formula & case & functional & ZPE contribution to the surface reaction barrier Ea, referenced to the adsorbed reactant [eV] & zero-point energy correction to the transition-state energy relative to the separated reactants [eV] & ΔE_ZPE of adsorption, prior to reaction [eV] & zero-point vibrational energy (ZPVE) correction to the reaction energy of the product relative to the separated reactants [eV] \\
\hline
otherwise H-covered Si(001)-(2×1) with SB steps (rebonded) & reaction NH3(g) → NH2* + H* (dissociative adsorption) at the two atoms of the upper terrace's last dimer (bare Si and bare Si), 4.73 nm² slab cell & r2SCAN+rVV10 & -0.21 & -0.07 & 0.14 & -0.02 \\